## FePbO₃ (iron lead oxide) in #148, two-dimensional crystal, 2-layer slab
rev-vdW-DF2 results
remark: doubtful
work function: 3.65 eV

## MgAgCu₂ intermetallic in #119, (100) facet, t_film = 7.7 Å
LDA results
work function: 4.32 eV